Computed values

According to HSE06@PBE, LaNaO2 (11-20) (R-3m, rhombohedral) (film thickness 7.3 Å) has an electron affinity of 1.09 eV.
At the r2SCAN+rVV10 level, N2ScY (110) (P4/mmm, tetragonal) (film thickness 7.1 Å) shows an electron affinity of 2.82 eV.